DFT results

Task: estimate the HSE06 result for Ca3Si8P14 (No. 14).
Answer: calculated Eg 1.52 eV

Task: estimate the HSE06 result for Zr2NbSe4 (No. 12).
Answer: calculated Eg 0.00 eV

Task: estimate the HSE06 result for Pb2ZnO2Br2 (C2/m).
Answer: calculated Eg 3.20 eV

Task: estimate the HSE06 result for Tl2HgUBr8 (P2/m).
Answer: calculated Eg 2.76 eV

Q: What does r2SCAN give for AgNiTiS3 (No. 11)?
A: The calculated Eg is 0.00 eV.

Q: What does HSE06 give for NaAlOSe (No. 26)?
A: The calculated Eg is 4.00 eV.

Q: What does HSE06 give for RbSrUO4 (No. 107)?
A: The calculated Eg is 3.69 eV.

Task: estimate the HSE06 result for Ca3Au2Zn2P4 (No. 164).
Answer: calculated Eg 0.00 eV

Q: What does HSE06 give for Bi2ThO4Se (No. 123)?
A: The calculated Eg is 0.74 eV.

Q: What does HSE06 give for MgCdP2O7 (No. 5)?
A: The calculated Eg is 5.77 eV.

Q: What does HSE06 give for BaMgIrO6 (No. 149)?
A: The calculated Eg is 1.14 eV.

Q: What does HSE06 give for RbCrSe2 (No. 160)?
A: The calculated Eg is 1.63 eV.

Task: estimate the r2SCAN result for La2Au4ZnSi3 (No. 115).
Answer: calculated Eg 0.00 eV

Task: estimate the HSE06 result for K2UW3O12 (No. 166).
Answer: calculated Eg 0.00 eV

Q: What does HSE06 give for Yb4O4Se3 (No. 12)?
A: The calculated Eg is 0.00 eV.

Q: What does HSE06 give for calcium carbonate-IIIb?
A: The calculated Eg is 7.10 eV.

Task: estimate the r2SCAN result for SrAl3Si (I4mm).
Answer: calculated Eg 0.00 eV

Task: estimate the HSE06 result for Fr2RbInF6 (No. 225).
Answer: calculated Eg 7.31 eV

Task: estimate the HSE06 result for GaGeAsS (No. 156).
Answer: calculated Eg 1.53 eV

Task: estimate the r2SCAN result for K3ScGe2O7 (No. 194).
Answer: calculated Eg 3.85 eV

Task: estimate the HSE06 result for Cs4AuI3 (No. 65).
Answer: calculated Eg 3.99 eV

Task: estimate the HSE06 result for BiRhCl6 (C2).
Answer: calculated Eg 2.69 eV

Q: What does HSE06 give for CaInSb (No. 63)?
A: The calculated Eg is 0.00 eV.

Task: estimate the HSE06 result for C11H8Br2 (No. 4).
Answer: calculated Eg 3.04 eV